Simulation summary

r2SCAN+rVV10 run on RbYZnSe3 in Cmcm, orthorhombic finished: energy offset between the first and second valence bands = 0.04 eV
r2SCAN+rVV10 run on C24H18Cl2N4O2 in P-1, triclinic finished: energy offset between the first and second valence bands = 0.29 eV
r2SCAN+rVV10 run on Na3Sr3GaAs4 in P63mc, hexagonal finished: energy offset between the first and second valence bands = 0.16 eV
r2SCAN+rVV10 run on Cs2H2F in C2/m, monoclinic finished: energy offset between the first and second valence bands = 0.44 eV